First-principles data

* Mn3Al2Ge4O14 [P321]: PBE+U cell parameter a 7.966 Å, unit cell dimension c 4.841 Å
* Hf2VN3 [P2/m]: PET-OMat-S (machine-learned potential) cell volume per atom 11.0 Å³ per atom
* Nb4VN5 [I4/mmm], (100) in-plane biaxial strain of +3%: HSE06 largest local spin magnetic moment μ_spin 1.592 μ_B
* VW2Ge3Si3 [Cm], (001) in-plane biaxial strain of -1.5%: PET-MAD-S 1.6 (machine-learned potential) cell volume per atom 13.6 Å³ per atom
* Te2Ta2O9 [Fdd2]: r²SCAN (remark: doubtful: it includes the strain energy of another functional's geometry) E_form -2.12 eV/atom
* Ga4AlNAs4 [I-4m2]: SevenNet-l3i5 (machine-learned potential) softest optical mode frequency at q = 0 (negative if unstable) 50.48 cm-1
* ordered ZnS0.5Se0.5 [P3m1]: PBEsol (remark: without LO-TO splitting) highest-frequency Γ mode without LO–TO splitting 302 cm-1
* ordered Ge0.5Si0.5C [P3m1], (0001) in-plane biaxial strain of +1%: GFN1-xTB (tight binding) calculated energy gap 2.49 eV
* Sn2CGe [R3m]: SevenNet-0 (machine-learned potential) (remark: doubtful: it relaxed to a cell whose proportions differ from the given one's by over 8%) softest optical mode frequency at q = 0 (negative if unstable) 55.02 cm-1
* CaPbTi2O6 [Pmm2], pressure: 2.5 GPa: LDA calculated energy gap 2.17 eV
* SnPbGe2 [Pmm2], +4.5% shear strain between [010] and [100]: r²SCAN DOS near EF (about ±0.2 eV) 0.150 states/eV per atom, strain-induced change in total energy 3.422 meV/atom, shearing stress 0.798 GPa
* cubic double perovskite Ba2ZnWO6, -2.4% uniaxial strain parallel to [110]: PBEsol calculated energy gap 2.79 eV
* NiCuAl2 [P4/mmm], +1% uniaxial strain parallel to [001]: PBEsol (remark: without LO-TO splitting) highest-frequency Γ mode without LO–TO splitting 350 cm-1
* Sr3TiMoO7 [I4mm], +3% biaxial strain in (100), no Poisson relaxation: PBE DOS near EF (about ±0.4 eV) 0.249 states/eV per atom, strain-induced change in total energy 23.27 meV/atom, average in-plane stress (tensile positive) 8.706 GPa
* Zr3Mn8Si [P3m1], +1.2% uniaxial strain along [0001]: CHGNet 0.3.0 (machine-learned potential) strain-induced change in total energy 0.747 meV/atom, tension-positive uniaxial stress 1.397 GPa
* CuScCl4 [P2/m], on the lattice of CuInCl4: PBE+D3(BJ) (remark: doubtful) electron effective mass m* 1.83 m_0